PBEsol run on CsRbTl2Hg2S4 (P2, monoclinic) (remark: doubtful: the cell and its end members may not have kept one structure) finished: excess enthalpy over a mechanical mixture of P2/c CsTlHgS2 and P2/c RbTlHgS2 = 1.054 meV atom⁻¹
BEEF-vdW run on niobium tungsten oxide (NbWO4) (P2/m, monoclinic) finished: electronic density of states near the Fermi level (within about 0.2 eV) = 0.504 states/eV per atom
r2SCAN run on n = 3 Ruddlesden–Popper Sr4Ti3O10, (001) in-plane biaxial strain of +1%, no out-of-plane cell relaxation (remark: without LO-TO splitting) finished: ω_max(Γ) = 732 cm-1
HSE06 run on strontium platinum germanide (Sr2Pt3Ge) (R-3m, rhombohedral) finished: lowest zone-centre optic mode frequency (negative when imaginary) = 69.46 cm-1